DFT (PBEsol) run on Al2TeO6 (P-31m) finished: directional harmonic mean hole mass ⟨1/mh*⟩⁻¹ = 0.834 m_e
HSE06+D3(BJ) run on Cu2SnTe3 (P2_1/m) finished: calculated bandgap = 0.00 eV
DFT (PBEsol) run on Sc2C3N6 (R-3c), under 2.5 GPa pressure finished: electron band mass = 1.57 m_e
GAM run on MgHg3S4 (R3m), +1.5% equibiaxial strain in (11-20) finished: calculated minimum vertical band gap = 0.252 eV
TM run on MgV2Se4 (C2/m) (remark: doubtful: it includes the strain energy of another functional's geometry) finished: formation energy per atom = -0.90 eV/atom
r2SCAN+D3(BJ) run on C2H7N3S2 (P-1) finished: average volume per atom = 9.6 Å³ per atom
DFT (PBEsol) run on Mg2Sc6O (Fm-3m), -3% equibiaxial strain in (110) finished: average volume per atom = 19.4 Å³ per atom
HSE06 hybrid DFT run on LaAu2SbAs (P4/nmm) finished: formation energy per atom = -0.64 eV/atom